First-principles data

| Crystal | Space group | Case | experiment | Functional | Remark | Result |
|---|---|---|---|---|---|---|
| Nb3Sn | Pm-3m, #221 | +3.6% shear deformation between [001] and [110] | - | PET-MAD-S 1.6 (machine-learned potential) | - | energy relative to the unstrained cell 5.205 meV/atom; shear stress 2.538 GPa |
| InBN2 | R3m, #160 | - | - | DFT-PBEsol | - | calculated band gap 0.8 eV |
| SnO | - | sheet, +3% uniaxial strain along the shortest lattice vector | - | DFT (LDA) | - | ionization energy 5.7 eV |
| Sc3GaAs4 | P3m1, #156 | - | - | DFT (r2SCAN) | - | shear modulus (Hill average) 13.59 GPa; Young's modulus (Hill average) 37.90 GPa; elastic constant C11 87.49 GPa; elastic constant C12 77.93 GPa; elastic constant C13 30.81 GPa; elastic constant C33 92.20 GPa |
| In3Ga2AlP6 | P3m1 | - | - | PET-OMat-S+D3(BJ) (machine-learned potential) | - | volume 23 Å³/atom |
| hexagonal-diamond Ge | - | biaxially strained by +2.4% in the (0001) plane | - | DFT-PBEsol | - | lowest optical phonon at the zone centre (negative if imaginary) 50.50 cm⁻¹ |
| SrCaHf2O6 | P4/mmm | - | - | DFT-PBE | doubtful | hole mass (harmonic mean over directions) 1.241 m_e |
| W6ZnSiSe6 | P-6, #174 | +2.25% uniaxial deformation along [0001] | - | DFT (LDA) | - | density of states within about 0.4 eV of the Fermi level 0.320 states/eV per atom |
| fergusonite YNbO4 | C2/c | - | band gap = 4.1 eV | DFT-PBE | - | calculated band gap 3.6 eV |
| Cs2AgInCl6 double perovskite | Fm-3m | -1% uniaxial strain along [111] | - | HSE06@PBE | - | calculated smallest direct gap 2.252 eV |
| GeMoO5 | Pmn21, #31 | +3% uniaxial deformation along [010] | - | DFT-PBEsol | - | volume 12 Å³/atom |
| Al2GaP2As | P3m1, #156 | biaxially strained by +3% in the (10-10) plane | - | GW (G₀W₀@PBE) | - | calculated band gap 1.3 eV |
| ScYSi2O7 | C2, #5 | - | - | DFT-PBE | doubtful: it includes the strain energy of another functional's geometry | formation energy -3.2 eV/atom |
| HgZnS2 | R-3m, #166 | - | - | DFT-PBE | - | volume 19 Å³/atom |
| Ge3Si11 | Imm2, #44 | under an applied pressure of 3 GPa | - | r2SCAN+rVV10 | - | hole mass (harmonic mean over directions) 0.200 m_e |
| AsAlO3 | R3m, #160 | under an applied pressure of 3 GPa | - | SevenNet-l3i5+D3(BJ) (machine-learned potential) | - | volume 11 Å³/atom |